Calculated properties

MgV4O10 [P-1] by r2SCAN+U → K0 73 GPa
Cu2GaAlSe4 [P2221] by r²SCAN → K0 71 GPa